First-principles data

monoclinic C₁₅H₁₅CuNO₅ (P2₁, no. 4) was studied in r2SCAN+rVV10, where its electron density of states mass equals 12 m_e, its effective density of conduction states at 300 K equals 1.1e+21 per cm³, its distance to the next conduction band of its spin equals 0.00 eV, its distance to the conduction bottom of the other spin equals 0.77 eV, its hole mass equals 21 m_e and its hole density of states mass equals 10 m_e.

Within r2SCAN+rVV10, monoclinic NaTl₂SbCl₆ (P2₁/c, no. 14) is found to have an electron density of states mass of 1.1 m_e, an effective density of conduction states at 300 K of 2.9e+19 per cm³, a distance to the next conduction band of 0.02 eV, a hole mass of 5.2 m_e, a hole density of states mass of 7.4 m_e and an effective density of valence states at 300 K of 5.1e+20 per cm³.

rhombohedral Ba₇Ti₂Nb₄O₂₁ (R3̄m, no. 166) was studied in r2SCAN, where its electron density of states mass equals 2.2 m_e, its effective density of conduction states at 300 K equals 8.3e+19 per cm³, its distance to the next conduction band equals 0.00 eV, its hole mass equals 4.3 m_e, its hole density of states mass equals 5.4 m_e and its effective density of valence states at 300 K equals 3.2e+20 per cm³.

Within r2SCAN, monoclinic Sb₇O₅F₁₁ (C2, no. 5) is found to have an electron density of states mass of 3.6 m_e, an effective density of conduction states at 300 K of 1.7e+20 per cm³, a distance to the next conduction band of 0.34 eV, a hole mass of 11 m_e, a hole density of states mass of 12 m_e and an effective density of valence states at 300 K of 1e+21 per cm³.

Within r2SCAN+rVV10, orthorhombic Hg₃Nb₂(SO₄)F₁₀ (Fdd2, no. 43) is found to have an electron density of states mass of 4.2 m_e, an effective density of conduction states at 300 K of 2.2e+20 per cm³, a distance to the next conduction band of 0.00 eV, a hole mass of 2.3 m_e, a hole density of states mass of 4.3 m_e and an effective density of valence states at 300 K of 2.3e+20 per cm³.

Within r2SCAN+U+rVV10, Tl2MoI4Cl2 (P-1) is found to have an electron density of states mass of 2.7 m_e, an effective density of conduction states at 300 K of 1.1e+20 per cm³, a distance to the next conduction band of its spin of 1.82 eV, a hole mass of 1.7 m_e, a hole density of states mass of 3.0 m_e and an effective density of valence states at 300 K of 1.3e+20 per cm³.

cubic Ba₂AlUS₆ (Fm3̄m, no. 225) was studied in r2SCAN, where its electron density of states mass equals 5.5 m_e, its effective density of conduction states at 300 K equals 3.2e+20 per cm³, its distance to the next conduction band of its spin equals 0.13 eV, its hole mass equals 0.77 m_e, its hole density of states mass equals 2.3 m_e and its effective density of valence states at 300 K equals 8.6e+19 per cm³.

Within r2SCAN, Rb2TiMoN4 (I-4) is found to have an electron density of states mass of 0.94 m_e, an effective density of conduction states at 300 K of 2.3e+19 per cm³, a distance to the next conduction band of 0.44 eV, a hole mass of 0.88 m_e, a hole density of states mass of 1.6 m_e and an effective density of valence states at 300 K of 4.9e+19 per cm³.

Within r2SCAN+rVV10, tetragonal Rb₂SrCaAs₂ (P4̄m2, no. 115) is found to have an electron density of states mass of 0.26 m_e, an effective density of conduction states at 300 K of 3.3e+18 per cm³, a distance to the next conduction band of 0.93 eV, a hole mass of 1.6 m_e, a hole density of states mass of 2.5 m_e and an effective density of valence states at 300 K of 9.7e+19 per cm³.

Within r2SCAN+U, trigonal Ba₃CeMn₂O₉ (P3̄m1, no. 164) is found to have an electron density of states mass of 9.9 m_e, an effective density of conduction states at 300 K of 7.8e+20 per cm³, a distance to the next conduction band of its spin of 0.00 eV, a hole mass of 3.2 m_e, a hole density of states mass of 5.4 m_e and an effective density of valence states at 300 K of 3.1e+20 per cm³.

monoclinic Ca₂PbGeCl₈ (P2/m, no. 10) was studied in r2SCAN+rVV10, where its electron density of states mass equals 1.4 m_e, its effective density of conduction states at 300 K equals 4.2e+19 per cm³, its distance to the next conduction band equals 0.39 eV, its hole mass equals 1.9 m_e, its hole density of states mass equals 3.1 m_e and its effective density of valence states at 300 K equals 1.3e+20 per cm³.

TlH2PO3 (Pna21) was studied in r2SCAN, where its electron density of states mass equals 0.85 m_e, its effective density of conduction states at 300 K equals 2e+19 per cm³, its distance to the next conduction band equals 0.51 eV, its hole mass equals 2.8 m_e, its hole density of states mass equals 4.6 m_e and its effective density of valence states at 300 K equals 2.5e+20 per cm³.

triclinic Li₂MnCrF₆ (P1, no. 1) was studied in r2SCAN+U, where its electron density of states mass equals 11 m_e, its effective density of conduction states at 300 K equals 9.1e+20 per cm³, its distance to the next conduction band of its spin equals 0.55 eV, its distance to the conduction bottom of the other spin equals 0.20 eV, its hole mass equals 14 m_e and its hole density of states mass equals 10 m_e.

trigonal LiMnCrF₆ (P3̄1c, no. 163) was studied in r2SCAN+U, where its electron density of states mass equals 21 m_e, its effective density of conduction states at 300 K equals 2.3e+21 per cm³, its distance to the next conduction band of its spin equals 0.00 eV, its distance to the conduction bottom of the other spin equals 0.74 eV, its hole mass equals 39 m_e and its hole density of states mass equals 21 m_e.

rhombohedral Bi₂AlCrO₆ (R3, no. 146) was studied in r2SCAN+U, where its electron density of states mass equals 1.0 m_e, its effective density of conduction states at 300 K equals 2.5e+19 per cm³, its distance to the next conduction band of its spin equals 0.55 eV, its hole mass equals 3.9 m_e, its hole density of states mass equals 9.7 m_e and its effective density of valence states at 300 K equals 7.6e+20 per cm³.

Within r2SCAN+U, triclinic Sr₂FeWO₆ (SFWO) (P1̄, no. 2) is found to have an electron density of states mass of 3.0 m_e, an effective density of conduction states at 300 K of 1.3e+20 per cm³, a distance to the next conduction band of its spin of 0.00 eV, a hole mass of 18 m_e, a hole density of states mass of 17 m_e and an effective density of valence states at 300 K of 1.8e+21 per cm³.